Simulation summary

tetragonal Al3AsSb2 (space group No. 119), (100)-oriented surface, 10.6 Å thick; PBEsol; electron affinity: 4.5 eV
rhombohedral CdHgZn3Te5 (space group No. 160), (11-20)-oriented surface, 4.4 Å thick; r2SCAN+D4; electron affinity: 3.3 eV